compound  symmetry  system  theory  remark  substitution energy [eV]
Zn2SeTe  P3m1  P substituting for Se (site 2 of 3), 1 in 9  PBE  -  1.59
TiNb3Li4  #166  substitutional copper impurity at the lithium site (site 1 of 2), -1% biaxial strain in the (111) plane, 1/16 doping  r²SCAN  -  -1.13
hafnium germanate  #65  substitutional indium impurity at the germanium site, substitution level 1/4  LDA  -  1.86
TiSiC2  #156  substitutional arsenic impurity at the carbon site (site 6 of 6), substitution level 1/24  PBEsol  -  1.94
LiMg6MnO8  P4/mmm  H substituting for O (next to 6 Mg), 1 in 16  PBEsol  -  5.23
AgCu5Sn2  #25  substitutional lithium impurity at the silver site, substitution level 1/4  vdW-DF-C09  doubtful: it includes the strain energy of another functional's geometry  -0.63
chromia  #167  substitutional phosphorus impurity at the oxygen site, substitution level 1/24  r²SCAN  doubtful: it includes the strain energy of another functional's geometry  7.30
trigonal tellurium  #154  selenium substitutional, substitution level 1/27  PET-OMAD-S (machine-learned potential)  -  0.00
magnesium chloride  #136  substitutional tellurium impurity at the chlorine site, -1% biaxial strain in the (001) plane, 1/16 doping  r²SCAN  doubtful: it includes the strain energy of another functional's geometry  3.76
Al4PAs2Sb  #111  substitutional germanium impurity at the phosphorus site, substitution level 1/4  rSCAN  doubtful: it includes the strain energy of another functional's geometry  2.05
Ge7Si3  #8  substitutional phosphorus impurity at the germanium site (site 1 of 7), substitution level 1/21  LDA  -  0.49
W2MoN3  #156  substitutional antimony impurity at the molybdenum site (site 2 of 2), substitution level 1/8  PBE  doubtful  2.57
Na2Li2Ba3SrH12  P-4m2  Mg substituting for Li, 1 in 4  PBE+D3(BJ)  doubtful: it includes the strain energy of another functional's geometry  0.90
Ga4Bi3Sb  I4mm  Ge substituting for Bi (site 2 of 2), 1 in 12  optB86b-vdW  doubtful: it includes the strain energy of another functional's geometry  0.36
cuprostibite (dicopper antimonide)  -  substitutional cobalt impurity at the copper site (12-fold site), -1.5% biaxial strain in the (001) plane, 1/16 doping  PBE  -  0.04
gamma-brass Au5Cd8  -  substitutional gallium impurity at the gold site (13-fold site), substitution level 1/10  PBE  doubtful  0.41
NaGe3P3  #26  substitutional arsenic impurity at the phosphorus site (site 1 of 3), substitution level 1/12  PBE  -  0.07
YRu2Si2  #139  substitutional aluminum impurity at the silicon site, substitution level 1/10  SevenNet-0 (machine-learned potential)  -  0.87
Cd2HgS3  #44  substitutional aluminum impurity at the cadmium site, -0.75% biaxial strain in the (001) plane, 1/10 doping  r²SCAN  doubtful: it includes the strain energy of another functional's geometry  -0.49
HgZnSeTe  #160  substitutional indium impurity at the zinc site, substitution level 1/7  PW91  doubtful: it includes the strain energy of another functional's geometry  0.18
ScGe2SbTe5  #156  substitutional gallium impurity at the germanium site (site 2 of 2), substitution level 1/8  LDA  doubtful: it includes the strain energy of another functional's geometry  -0.15
boron arsenide  -  substitutional oxygen impurity at the arsenic site in a sheet, substitution level 1/16  MACE-MPA-0 (machine-learned potential)  -  -2.06
PtNi2CuAl6  #156  substitutional silicon impurity at the aluminum site (next to 6 Ni), substitution level 1/18  PBEsol  -  0.26
Zr2CN  #166  substitutional oxygen impurity at the nitrogen site, substitution level 1/7  MACE-MPA-0 (machine-learned potential)  -  -1.92